DFT (r2SCAN) predicts that SrMg2Au2 [P4/mmm, #123] has an optical dielectric constant (real part, 633 nm) of -16 and an imaginary part of the dielectric constant at a wavelength of 633 nm of 7.9. DFT (r2SCAN) gives CaRuGe [P4/nmm] an optical dielectric constant (real part, 633 nm) of 3.8 and an imaginary part of the dielectric constant at a wavelength of 633 nm of 14. DFT (r2SCAN) predicts that HfTiZn2 [Fm-3m, #225] has an optical dielectric constant (real part, 633 nm) of 2.1 and an imaginary part of the dielectric constant at a wavelength of 633 nm of 23. DFT (r2SCAN) gives TmCu2Si2 [I4/mmm] an optical dielectric constant (real part, 633 nm) of 0.38 and an imaginary part of the dielectric constant at a wavelength of 633 nm of 20. DFT (r2SCAN) predicts that ScRhPtIn [I-4m2] has an optical dielectric constant (real part, 633 nm) of -0.30 and an imaginary part of the dielectric constant at a wavelength of 633 nm of 19. DFT (r2SCAN) gives ErNi4As2 [P42/mnm] an optical dielectric constant (real part, 633 nm) of -2.2 and an imaginary part of the dielectric constant at a wavelength of 633 nm of 15. DFT (r2SCAN) predicts that Cu5P [Cmmm, #65] has an optical dielectric constant (real part, 633 nm) of -5.7 and an imaginary part of the dielectric constant at a wavelength of 633 nm of 13. DFT (r2SCAN) gives Au3Bi [R-3m, #166] an optical dielectric constant (real part, 633 nm) of -4.0 and an imaginary part of the dielectric constant at a wavelength of 633 nm of 31. DFT (r2SCAN) gives CrB-type scandium monosilicide an optical dielectric constant (real part, 633 nm) of 6.4 and an imaginary part of the dielectric constant at a wavelength of 633 nm of 13. DFT (r2SCAN) predicts that lanthanum dialuminide (LaAl2) [Imma, #74] has an optical dielectric constant (real part, 633 nm) of 4.2 and an imaginary part of the dielectric constant at a wavelength of 633 nm of 26. DFT (r2SCAN) predicts that Sc2Rh5P2 [P4/mmm, #123] has an optical dielectric constant (real part, 633 nm) of -8.3 and an imaginary part of the dielectric constant at a wavelength of 633 nm of 27. DFT (r2SCAN) predicts that Mg4NiBi2 [I4/mcm, #140] has an optical dielectric constant (real part, 633 nm) of -12 and an imaginary part of the dielectric constant at a wavelength of 633 nm of 20.